Task: estimate the RPBE result for tetragonal AgMn2Zn (P4/mmm, #123) (remark: not the ground state).
Answer: net moment 1.77 μB per atom

Task: estimate the DFT-PBE result for rhombohedral Cu3Pd3Sn2 (R-3m, #166).
Answer: volume 15.5 Å³ per atom

Q: What does HSEsol give for tetragonal CsF2Tl (P4/mmm, #123)?
A: The calculated band gap is 4.04 eV.

Q: What does DFT-PBEsol give for CoPtNi2Si4 (Pm) (+2% biaxial strain in the (001) plane)?
A: The density of states within about 0.2 eV of the Fermi level is 0.284 states/eV per atom, the energy relative to the unstrained cell is 9.697 meV/atom and the mean in-plane stress, positive in tension is 6.056 GPa.

Q: What does DFT-PBE give for tetragonal Nd2O4Zn (I4/mmm, #139)?
A: The largest spin moment on one atom is 2.896 μB.

Q: What does SevenNet-l3i5 (machine-learned potential) give for tetragonal O6SnSr2Ti (P4mm, #99)?
A: The volume is 13.2 Å³ per atom.

Q: What does PET-MAD-S 1.6 (machine-learned potential) give for tetragonal ordered W0.5Mo0.5O3 (P4/mmm, #123) (remark: without LO-TO splitting)?
A: The top optical phonon is 890 cm⁻¹.

Q: What does DFT-PBE give for rhombohedral BiO3Ru (R3c, #161) (+1.5% biaxial strain in the (0001) plane)?
A: The density of states within about 0.2 eV of the Fermi level is 0.683 states/eV per atom, the energy relative to the unstrained cell is 5.399 meV/atom and the mean in-plane stress, positive in tension is 4.822 GPa.

Task: estimate the DFT-r2SCAN result for trigonal LaO3Y (P3m1, #156).
Answer: calculated smallest direct gap 4.886 eV

Q: What does DFT (LDA) give for Hf2Cr3CN4 (R-3m)?
A: The net moment is 0.77 μB per atom.

Q: What does SevenNet-0 (machine-learned potential) give for Ga-I (-1% biaxial strain in the (100) plane) (remark: doubtful: it relaxed to a cell whose proportions differ from the given one's by over 8%)?
A: The lowest optical phonon at the zone centre (negative if imaginary) is 58.14 cm⁻¹.

Task: estimate the HSE06@PBE result for cubic ordered AlSb0.75As0.25 (P-43m, #215).
Answer: calculated band gap 1.27 eV